DFT results

We ran r2SCAN on PmB6 (Pm-3m) and found that its bulk modulus is 182 GPa.